Simulation summary

Compound; Symmetry; Functional; Remark; Magnetization M [μ_B/atom]
silver vanadium fluoride (Ag₃VF₆); C2/m; r2SCAN+U; the magnetic order is undecided; 0.20
Co₂SbTe; P6̄m2; DFT-r2SCAN; -; 0.67
KBaIr2Ge6; P4mm; DFT-r2SCAN; -; 0.00
potassium nickel vanadium bromide (K₂NiVBr₆); P2₁/c; r2SCAN+U; -; 0.50